DFT results

When a (100) film of CaPd2Sn (about 8 Å thick (on the ordered crystal's own axes), with Ge for the outermost Sn) is calculated with HISS, the DOS near E_F (about ±0.2 eV) is 0.389 states/eV per atom.
We ran DFT (LDA) on a (110) slab of GaOSc₃ (ca. 13 Å thick, in the ordered crystal's own setting) and found that its DOS near E_F (about ±0.2 eV) is 0.893 states/eV per atom.
We ran DFT-HSE06 on GePdPt(10-10) surface (P6₃mc) (film 14.2 angstroms in thickness) and found that its DOS near E_F (about ±0.2 eV) is 0.305 states/eV per atom.
We ran r2SCAN+rVV10 on the (110) surface of Sc2RuNi (Fm-3m) (4.4 Å film) (remark: doubtful) and found that its DOS near E_F (about ±0.2 eV) is 0.589 states/eV per atom.
We ran r2SCAN+rVV10 on FeGeNb(010) surface (Pnma) (film 5.7 angstroms in thickness) and found that its DOS near E_F (about ±0.2 eV) is 0.752 states/eV per atom.
When full-Heusler GeMn₂Ti(110) surface (film 8.2 angstroms in thickness) is calculated with vdW-DF-cx (remark: doubtful), the DOS near E_F (about ±0.2 eV) is 0.850 states/eV per atom, the spin polarisation near the Fermi level is -49.23 % and the highest spin moment of any atom is 2.277 Bohr magnetons.
We ran DFT-HSE06 on the (110) surface of MnPd4 (I4/m) (4.3 Å film) (remark: not the ground state) and found that its DOS near E_F (about ±0.2 eV) is 0.235 states/eV per atom, its spin polarisation near the Fermi level is 36.09 % and its highest spin moment of any atom is 4.497 Bohr magnetons.
We ran DFT-r2SCAN on the (110) surface of Co2Pt2Cu (Imm2) (8.5 Å film) and found that its DOS near E_F (about ±0.2 eV) is 0.641 states/eV per atom, its spin polarisation near the Fermi level is -46.92 % and its highest spin moment of any atom is 2.189 Bohr magnetons.